First-principles data

When the La-N pair (La(Zr)–N(O)) in ordered Hf0.5Zr0.5O2 (Pc, #7) (polar orthorhombic phase, Hf and Zr in alternate (001) planes, charge +1, spin 1/2, on the O site with 2 Hf and 2 Zr at a mean 2.19 Å, about C1 symmetry, nucleus: O with 1 N at 1.35 Å, 1 Zr at 2.25 Å and 2 Hf at 2.33 to 2.45 Å, 1.35 Å from the atom with the most spin) is calculated with r2SCAN on HSE06 geometries, the quadrupole coupling eQVzz/h of ¹⁷O is -11.2 MHz and the net spin on the atom (in its Voronoi cell) is 0.216 electrons.
When CH3OH(a) → CH2OH(a) + H(a) on the Rh(111) surface with a preadsorbed oxygen density of 11.9 atoms/nm² (A = 1.01 nm²) is calculated with harmonic transition-state theory on RPBE//rev-vdW-DF2 (remark: the layer rearranges into a higher form than its reference, and a lower one may exist; the barrier may be too high, as the path starts above the reactants' lowest state), the log10 of the backward rate constant in s⁻¹ (300 °C, per site at unit coverages) is 11.0.
When SiHCl3(ads) → SiCl3(ads) + H(ads) on tetragonal MoSi2(112) (Si termination, Si precoverage 16.9 nm⁻²) (A = 1.24 nm²) is calculated with r2SCAN+rVV10//rev-vdW-DF2 (remark: the same calculation in rev-vdW-DF2 missed its lab check on clean surfaces' barriers; the layer has a lower arrangement that the search missed; the surface itself rearranges; counts from the reactant's rearranged layer), the energy of the transition state relative to the gas-phase reactant is 0.04 eV and the energy of the transition state less that on the clean surface, both relative to the gas is -0.14 eV.
When an unsupported (101) nanosheet comprising 8 cationic layers of orthorhombic Pca21-HfO2 (polar along c, added OH⁻/H⁺ ion pairs at 1 per 36 Å² cell, anion on the positive face and cation on the negative) is calculated with HSE06 on r2SCAN+rVV10 geometries (remark: not checked against measurements; the bare film is only metastable), the energy change from the bare film (per pair of charges put on the faces, taking up H2O, negative if favorable) is -3.070 eV.